First-principles data

Within HSE06+BSE, Fr₂PdH₆ (Fm3̄m) (P = 3 GPa) is found to have a binding energy of the first direct exciton of 0.984 eV and a real part of the complex refractive index at 589 nm with excitonic effects of 2.041.
Within SOGGA, Ti2Fe3S4 (Cm) is found to have a mean atomic volume of 13.8 Å³ per atom.
AuInSn (Pmn2₁) was studied in HISS+SOC, where its average DOS within approximately ±0.4 eV of the Fermi level equals 0.280 states/eV per atom.
Within PET-OMat-S (machine-learned potential), AgZn2 (P-3m1) is found to have a G_VRH of 11.15 GPa, a VRH Young's modulus of 31.89 GPa, an elastic stiffness constant C11 of 97.11 GPa, an elastic stiffness constant C12 of 73.60 GPa, an elastic stiffness constant C13 of 49.78 GPa and an elastic stiffness constant C33 of 143.8 GPa.
Within HSE06, CsKH₂ (R3m) (remark: without LO-TO splitting) is found to have an ω_max(Γ) of 747 cm-1.
SrAgPO₄ (I4̄) was studied in PBEsol, where its mean atomic volume equals 17.4 Å³ per atom.
Within r2SCAN, Pt4Ni3PdSi4 (I-42m) is found to have an E_form of -0.63 eV atom⁻¹.
Within rVV10, BiPS (P1) (remark: doubtful: the cells may differ in a second way, such as a distortion that only some of them made, so their differences needn't come from the stated change) is found to have a maximum zone-centre vibrational frequency of the computational cell of 422.1 cm-1.
Ba2SrWO6 (C2/m) was studied in r2SCAN+D3(BJ)-ATM (remark: doubtful: it includes the strain energy of another functional's geometry), where its E_form equals -3.04 eV atom⁻¹.
Within TPSS, Ta₄C₃Si (Pmm2) is found to have an average DOS within approximately ±0.2 eV of the Fermi level of 0.307 states/eV per atom.
Within PBEsol, Ba₃MoO₆ (C2/m) is found to have a shear sound speed (polycrystalline) of 1.902 km/s and a Debye temperature from elastic constants of 251.9 K.
Ga₃Al₂PAs₄ (R3m) was studied in AM05, where its directionally averaged hole effective mass (harmonic mean) equals 0.161 m_e.
Within mBJ, MgSnPAs (Cc) is found to have an electron effective mass of 0.17 m_e.
Within PET-OMat-S (machine-learned potential), HgZn₂S₂Te (P3m1) (remark: without LO-TO splitting) is found to have an ω_max(Γ) of 298 cm-1.
Within r2SCAN+rVV10, CaRh₂GeP (I4mm) is found to have an E_form of -0.98 eV atom⁻¹.
AuB₄ (R3̄m) was studied in MACE-MPA-0 (machine-learned potential) (remark: doubtful: the cell is unstable against strain in DFT), where its compression modulus equals 211 GPa.